Computed values

With r2SCAN+rVV10, we obtain for the band of the symmetric Mo-Cl stretch of Cl bonded to Mo (mixed with the motion of the slab's own bonds; one mode per cell) at the reacting site after the step Si-H* + MoCl5 → Si-MoCl4* + HCl on H-saturated Si(100)-2×1 (two H per dimer, one on each Si) (simulation cell of 1.2 nm²) (remark: the product may have lower forms) a mean bond length ⟨r⟩ of the stretching bonds of 2.255 angstrom and a Cartesian harmonic force constant k coupling the two atoms along their bond of 13.0 eV/Å². With rev-vdW-DF2, we obtain for the band of the antisymmetric Zr-Cl stretch of Cl bonded to Zr (one mode per cell) at the reacting site after the step Hf-O-H* + ZrCl4 → Hf-O-ZrCl3* + HCl (earlier: HfCl4 binds at O-H and loses Cl as HCl, then H2O replaces the grafted group's Cl with OH, releasing HCl (three times)) on α-cristobalite SiO2(101) surface with 4.9 single silanol groups per nm² (simulation cell of 1.6 nm²) (remark: the product may have lower forms) a mean bond length ⟨r⟩ of the stretching bonds of 2.355 angstrom. With rev-vdW-DF2, we obtain for the band of the symmetric N-H stretch of weakly hydrogen-bonded NH2 bonded to Si (one mode per cell) at the reacting site after the step N-H* + HfCp(NMe2)3 → N-Hf(C5H5)(NMe2)2* + HNMe2 on β-Si3N4(0001) surface terminated with 6.0 NH2 and 6.0 NH per nm² (simulation cell of 1.5 nm²) (remark: the product may have lower forms) a mean bond length ⟨r⟩ of the stretching bonds of 1.021 angstrom. Calculations on the band of the O-H stretch of hydrogen-bonded OH bonded to two Hf (2 modes per cell) at the reacting site before the step O-H* + SiMe3(NMe2) → O-SiMe3* + HNMe2 on hydroxylated monoclinic HfO2(-111), with 2.3 terminal OH and 2.3 bridging OH per nm² (1.3 nm² cell) with r2SCAN+rVV10 yield a mean bond length ⟨r⟩ of the stretching bonds of 0.997 angstrom, a Cartesian harmonic force constant k coupling the two atoms along their bond of 34.0 eV/Å² and a HB length (H...O) of 1.73 angstrom.